Computed values

We ran HLE16 on Mg2Pb5S5Se2 in Cm, No. 8 and found that its directionally averaged hole effective mass (harmonic mean) is 0.376 m_e.
When BaTi2O5 in C2/m, No. 12 is calculated with GGA-PBEsol, the directionally averaged hole effective mass (harmonic mean) is 3.011 m_e.
We ran r²SCAN+D3(BJ) on Pd3Sb2S8 in P-3m1, No. 164 and found that its directionally averaged hole effective mass (harmonic mean) is 1.439 m_e.
We ran r2SCAN meta-GGA on Al2SeS in P21/m and found that its directionally averaged hole effective mass (harmonic mean) is 0.629 m_e.
When TlInMnSnI6 in R3 is calculated with r2SCAN meta-GGA, the directionally averaged hole effective mass (harmonic mean) is 0.526 m_e and the largest local spin magnetic moment μ_spin is 4.462 μB.
We ran rVV10 on C4H10N2O4 in Pccn, No. 56 (under biaxial strain of +2% in the (010) plane, other dimensions fixed) (remark: doubtful) and found that its directionally averaged hole effective mass (harmonic mean) is 6.997 m_e.
When C3H9ClSi in P21/m, No. 11 (shear strain of +5.4% between the [001] and [010] directions) is calculated with r²SCAN+D3(BJ) (remark: doubtful), the directionally averaged hole effective mass (harmonic mean) is 2.179 m_e.
When ordered MgS0.125Se0.875 in P3m1, No. 156 is calculated with GGA-PBEsol, the directionally averaged hole effective mass (harmonic mean) is 0.689 m_e.
We ran r²SCAN+D3(BJ) on stibnite Sb2S3 (under biaxial strain of -0.75% in the (100) plane) and found that its directionally averaged hole effective mass (harmonic mean) is 0.699 m_e, its elastic strain energy is 0.824 meV per atom and its ⟨σ∥⟩ (tension positive) is -0.679 GPa.
We ran MS2 on CdSiBr6 in R-3, No. 148 (remark: doubtful) and found that its directionally averaged hole effective mass (harmonic mean) is 1.342 m_e.
We ran r²SCAN+D3(BJ) on CP2OSe2 in P212121, No. 19 (remark: doubtful) and found that its directionally averaged hole effective mass (harmonic mean) is 4.237 m_e.
When Ag2AlGaSe4 in I-4, No. 82 is calculated with r2SCAN meta-GGA, the directionally averaged hole effective mass (harmonic mean) is 0.382 m_e and the median photon energy of the optical transitions is 5.339 eV.
We ran GGA-PBEsol on Zr4Pt4SnGeSi2 in Pm, No. 6 (-1.2% [001] uniaxial strain) and found that its directionally averaged hole effective mass (harmonic mean) is 0.459 m_e, its elastic strain energy is 1.633 meV per atom and its uniaxial tensile stress (negative in compression) is -2.245 GPa.
When ordered In0.5Ga0.5P in P3m1, No. 156 (under biaxial strain of +3% in the (0001) plane, other dimensions fixed) is calculated with GGA-PBEsol (remark: doubtful: the gap is so narrow that the bands may be inverted), the directionally averaged hole effective mass (harmonic mean) is 0.159 m_e.
We ran vdW-DF2 on Ca2PtO4 in Cmmm, No. 65 (remark: doubtful) and found that its directionally averaged hole effective mass (harmonic mean) is 1.695 m_e.
When LaScAl2O6 in Imm2 (+1.6% biaxial strain in the (001) plane, other dimensions held) is calculated with r2SCAN meta-GGA, the directionally averaged hole effective mass (harmonic mean) is 1.186 m_e, the elastic strain energy is 6.930 meV per atom and the ⟨σ∥⟩ (tension positive) is 6.955 GPa.